GaAuY [P63/mmc] / SCAN / DOS near E_F (about ±0.2 eV): 0.431 states/eV per atom
Sn2HgMgP4 [I-4] / r2SCAN meta-GGA (remark: without LO-TO splitting) / highest optical phonon frequency at Γ: 365 1/cm
Al3Au2IrTi2Hf [Amm2] / SevenNet-0 (machine-learned potential) / formation energy per atom: -0.66 eV/atom
CuGa2AsS2 [I-4m2] / r2SCAN meta-GGA / highest Γ-point phonon frequency of the simulation cell: 349.4 1/cm
K3RbS2 [P-4m2] / r2SCAN meta-GGA / computed energy gap: 2.56 eV
SnInAu [Pmn21] / DFT (PBEsol) / formation energy per atom: -0.15 eV/atom
SnPbSc2O6 [R3] / DFT (PBEsol) / formation energy per atom: -2.49 eV/atom
GaKO2 [P-3m1] / HSE06+BSE / BSE refractive index at 589 nm: 1.957
Hg2Zn2S3Te [P3m1] / DFT-LDA / volume per atom: 23.3 Å3/atom
CrCl3 [R-3c], in the MoCl3 lattice / MACE-MPA-0 (machine-learned potential) (remark: without LO-TO splitting) / highest optical phonon frequency at Γ: 285 1/cm
RhAu2Fe [I-4m2], P = 4 GPa / rev-vdW-DF2 / DOS near E_F (about ±0.2 eV): 0.672 states/eV per atom / ⟨v_F⟩: 3.794 10⁵ m/s / degree of spin polarisation around E_F: -38.69 % / highest spin magnetic moment among all atomic sites: 3.071 μ_B
Rb2Ga2SiGe [P-6m2], +2% biaxial strain in the (0001) plane / MACE-MPA-0 (machine-learned potential) / lowest q = 0 optical phonon frequency ν_opt (minus sign if imaginary): 43.20 1/cm
Cd3MgO4 [P-43m] / r2SCAN meta-GGA / volume per atom: 15.0 Å3/atom
SnCa3Se4 [Pm-3m] / r2SCAN meta-GGA (remark: doubtful: the cell and its end members may not have kept one structure) / mixing energy relative to SnSe and CaSe in the Fm-3m structure: 11.91 meV/atom
ZrS2 [Pca21] / DFT (PBEsol) / formation energy per atom: -1.55 eV/atom [expt.: ZrS2 (hexagonal, P-3m1): formation enthalpy = -577.4 kJ/mol (298 K)]
AlMn2LaMg [F222] / HSE12s / computed energy gap: 0.00 eV
ZnHgCd2SeS3 [Pmm2] / optB88-vdW (remark: doubtful: it includes the strain energy of another functional's geometry) / formation energy per atom: -0.59 eV/atom
Zn2Ag4CaSr5 [C2/m], P = 2 GPa / r2SCAN meta-GGA / volume per atom: 27.1 Å3/atom
AlRh2Cu [Fm-3m] / DFT-LDA / volume per atom: 12.5 Å3/atom
RbKLaYO4 [P2/m] / HSE06 hybrid DFT / average distance between K and its 6 nearest neighbours: 2.853 Å / average distance between Rb and its 6 nearest neighbours: 2.941 Å
InGa3AlAs2Sb3 [Cm] / r2SCAN meta-GGA / average distance between Ga and its 4 nearest neighbours: 2.573 Å / average distance between In and its 4 nearest neighbours: 2.781 Å
MoCr2Nb2Ta [Cmmm], (010)-plane biaxial strain: -1.2% / r2SCAN meta-GGA / maximum first-shell bond length around tantalum: 3.132 Å / (010) out-of-plane strain: 1.286 %
In2ZnCu3Hf3Mg3 [Imm2] / PET-MAD-S 1.6 (machine-learned potential) / formation energy per atom: -0.11 eV/atom
MgIn2HfO6 [R3] / HSE06 hybrid DFT (remark: without LO-TO splitting) / highest optical phonon frequency at Γ: 674 1/cm